| Compound | Space group | Theory | net spin moment [μB per atom] |
|---|---|---|---|
| BeFe2O4 (beryllium ferrite) | Fd-3m, no. 227 | r²SCAN | 0.00 |
| AgHgF8 | Imm2 | GGA-PBE | 0.10 |
| Lu3NiOs5 | R-3m, no. 166 | GGA-PBE | 0.00 |
| Na2MgFeH6 | P-3m1 | r²SCAN | 0.00 |